Simulation summary

Formula & Symmetry & Case & Method & Result \\
\hline
α-USi2(100) & - & 5.8 Å film & optB86b-vdW & density of states within about 0.2 eV of the Fermi level 2.422 states/eV per atom \\
Y4Ru2Ag & - & slab cut parallel to the (0001) plane, about 8 Å thick (on the ordered crystal's own axes) & r2SCAN meta-GGA & density of states within about 0.2 eV of the Fermi level 0.530 states/eV per atom \\
Sc2Co3Al & - & slab cut parallel to the (10-10) plane, about 9 Å thick (on the ordered crystal's own axes), with Fe for the outermost Co & HSE06 hybrid DFT & density of states within about 0.2 eV of the Fermi level 0.361 states/eV per atom; spin polarisation near the Fermi level 37.27 %; largest spin moment on one atom 2.966 μB \\
Ba2SnBi2 & P4/mbm & (100) surface, 16.8 Å film & r2SCAN+SOC & density of states within about 0.2 eV of the Fermi level 0.377 states/eV per atom \\